HSE06 on r2SCAN geometries predicts that an O atom (bonded to 2 In and 1 Ga at 1.88 to 2.27 Å) in amorphous form of InGaZnO$_4$ (defect-free quenched configuration #6) (remark: such values missed their lab check; a learned potential made the glass) has a ¹⁷O quadrupolar coupling constant C_Q of 5.60 MHz.